DFT results

Formula & Space group & Case & Theory & Remark & Ionisation energy [eV] \\
\hline
Sr2CN2Cl2 & C2/m & (010) surface, 6.3 Å film & r2SCAN+D4 & - & 4.7 \\
ordered In$_{0.2}$Ga$_{0.8}$As$_{0.6}$Sb$_{0.4}$(010) surface & Cm & 6.3-Å-thick slab & GGA-PBEsol & - & 4.8 \\
rock-salt RbF & Fm-3m & (001) surface, 16.8 Å film & GGA-PBEsol & - & 5.8 \\
InB3P2Sb2 & R3m & (11-20) surface, 3.7 Å film & HSE03 & - & 5.3 \\
LiGaS$_2$(100) surface & Pmn2$_1$ & 9.5-Å-thick slab & GGA-PBEsol & - & 6.1 \\
ordered Ge$_{0.5}$Si$_{0.5}$O$_2$(110) surface & I4$_1$md & 6.5-Å-thick slab & PBEsol+D3(BJ) & - & 8.4 \\
ordered In$_{0.2}$Al$_{0.8}$P(11$\bar{2}$0) surface & R3m & 7.8-Å-thick slab & PBE+D3(BJ) & - & 5.8 \\
MnSiSb$_2$(11$\bar{2}$0) surface & P3m1 & 5.9-Å-thick slab & vdW-DF2 & - & 4.5 \\
C(111) surface & Fd$\bar{3}$m & 6.2 Å thick hydrogen-passivated film & GGA-PBEsol & - & 3.8 \\
BaHgO$_2$(11$\bar{2}$0) surface & R$\bar{3}$m & 8.4-Å-thick slab & PBEsol+D3(BJ) & - & 3.5 \\
SrZrO2 & R3m & (11-20) surface, 7.3 Å film & HSE06@PBE & doubtful: the step to a band edge, which was taken from another method's bands, may not hold here & 2.5 \\
ordered InSbS$_{1.5}$Te$_{1.5}$ & Cm & 2D sheet, 2 ML & PBE+D3(BJ) & doubtful & 5.1 \\
ordered CuGa$_{0.5}$Al$_{0.5}$O$_2$(10$\bar{1}$0) surface & P$\bar{3}$m1 & 10.1-Å-thick slab & LDA & - & 5.3 \\
SnGeSe4 & C2/m & sheet, 2 layers & PBE+D3(BJ) & - & 5.7 \\
V4GaS8 & F-43m & (001) surface, 4.9 Å film & GGA-PBEsol & - & 5.1 \\
Zn2SSe & P3m1 & (11-20) surface, 7.8 Å film & PBEsol+D3(BJ) & - & 6.0 \\
wurtzite CuCl & P63mc & (11-20) surface, 5.6 Å film & PBE+D3(BJ) & - & 5.4 \\
TiSiO$_4$(010) surface & Cmmm & 12.7-Å-thick slab & PBEsol+U & - & 7.7 \\
Ir$_2$SbAsS$_2$(001) surface & P2$_1$ & 17.7-Å-thick slab & LDA & - & 5.2 \\
MoSeTe & - & 2D sheet & GGA-PBEsol & doubtful & 5.2 \\
Bi4Sb2Te9 & - & sheet & r2SCAN+D4 & - & 5.3 \\
Si$_2$Ge$_2$H & - & 2D sheet, Br substituted for the outermost H atoms & GGA-PBE & - & 5.2 \\
ordered Ga$_{0.5}$Al$_{0.5}$P(11$\bar{2}$0) surface & P3m1 & 5.8-Å-thick slab & LDA & - & 5.9 \\
Ga2AlP3 & P3m1 & (11-20) surface, 5.7 Å film & GGA-PBE & - & 5.5 \\